DFT results

SiH3CH3 adsorbed on Si-terminated CoSi2(111) precovered with 9.9 Cl per nm², 1.12 nm² cell by rev-vdW-DF2 (remark: this method missed its lab check on clean surfaces; the surface itself rearranges; the layer has a lower arrangement that the search missed; may include a further rebuilding of the surface) → chemisorption or physisorption energy (negative if bound) -0.23 eV, change in E_ads with respect to the pristine surface (positive = less strongly bound) 0.05 eV
EtOH adsorbed on α-quartz SiO2(0001) with 9.7 F per nm², coverage 0.70 per nm², intact by ωB97M-V//r2SCAN+rVV10 (remark: not checked against measurements) → E_slab+ads − E_slab − E_ads,free -0.51 eV